Q: What does DFT-LDA give for tetragonal PbCdMnFe (P4mm, tetragonal) (P = 6 GPa)?
A: The magnetic moment is 1.35 μB per atom.

Task: estimate the WC result for tetragonal PdFe<sub>2</sub>Ru (P4/mmm, tetragonal) (remark: not the ground state).
Answer: magnetic moment 1.67 μB per atom

Q: What does SevenNet-0 (machine-learned potential) give for tetragonal CuCs<sub>2</sub>AsF<sub>6</sub> (P4/mmm, tetragonal)?
A: The formation energy is -2.12 eV per atom.

Q: What does PBE+U give for CaCoF4 (C2/c)?
A: The theoretical gap between filled and empty bands at the mesh's k-points, which can be wider than the band gap (0 if under 0.1 eV) is 3.56 eV.

Task: estimate the DFT (PBEsol) result for orthorhombic Al<sub>3</sub>GaSb<sub>4</sub> (Pmm2, orthorhombic) (remark: doubtful: the k-mesh, or the interpolation on it, may be too coarse).
Answer: density of states within about 0.2 eV of the Fermi level 0.613 states/eV per atom

Task: estimate the WC result for TiRu2In (P4/mmm).
Answer: density of states within about 0.2 eV of the Fermi level 0.720 states/eV per atom and mean Fermi velocity 3.096 10⁵ m/s

Task: estimate the DFT (PBE) result for Ba2MnReSb4 (I-4m2).
Answer: volume 29.4 Å³ per atom

Q: What does PET-OMat-S (machine-learned potential) give for a freestanding sheet of InSbSeTe<sub>2</sub> (+1% in-plane biaxial strain)?
A: The energy relative to the unstrained cell is 1.470 meV/atom and the mean in-plane stress, positive in tension is 0.750 N/m.

Q: What does PET-MAD-S 1.6 (machine-learned potential) give for tetragonal Ga<sub>2</sub>LiNaTe<sub>4</sub> (P-42<sub>1</sub>m, tetragonal) (remark: doubtful: it relaxed to a cell whose proportions differ from the given one's by over 8%)?
A: The shear modulus (Hill average) is 6.71 GPa, the Young's modulus (Hill average) is 18.54 GPa, the highest zone-centre vibration of the computed cell is 313.0 cm⁻¹, the energy relative to the I-4 order is 108.3 meV/atom, the Poisson's ratio (Hill average) is 0.382 and the longitudinal speed of sound in a polycrystal is 2.840 km/s.

Q: What does r2SCAN meta-GGA give for tetragonal TiHfO<sub>4</sub> (P-4m2, tetragonal) (cell parameters taken from HfSnO<sub>4</sub>)?
A: The theoretical smallest direct gap is 2.744 eV.

Task: estimate the MACE-MPA-0 (machine-learned potential) result for MgMnO2 (P4/mmm) (remark: not the ground state).
Answer: volume 11.4 Å³ per atom

Q: What does MACE-MPA-0 (machine-learned potential) give for a sheet of B2PN (+3% biaxial strain in its plane) (remark: doubtful: it relaxed to a cell whose proportions differ from the given one's by over 8%)?
A: The energy relative to the unstrained cell is 32.59 meV/atom and the mean in-plane stress, positive in tension is 4.764 N/m.